Task: estimate the r2SCAN result for Mg₈Rh₂Zn (space group C2/m).
Answer: color coordinate L* 85, CIELAB a* -1, b* value 1 and metric chroma C*_ab 2